Calculated properties

With PBEsol, at 300 K with vibrations, we obtain for Sc₃BiAs (Pnma) an atomic volume at room temperature with phonon contributions (PBEsol) of 22.61 Å3/atom.